Computed values

According to r²SCAN, Bi2Se3 in P31c (biaxially strained by +2% in the (10-10) plane, cell otherwise fixed) has a conduction-band effective mass of 0.28 m₀. When unstrained Bi2Se3 (R-3m) is measured, the electron mass is 0.155 m_e.